Computed values

DFT (PBEsol) predicts that the open [1-100] step on the (0001) surface of titanium [P6_3/mmc] (unreconstructed, one layer high, from the vicinal (1 1 -2 11) surface with terraces 8.0 Å wide, mean of two alternating steps) has a reduction in step energy per period due to relaxation of 105 meV, a broken-bond count per step-edge repeat length (terrace contribution subtracted, neighbour cut-off 3.41 Å) of 4, a period along the step edge of 5.02 Å and a height difference between adjacent terraces of 2.30 Å.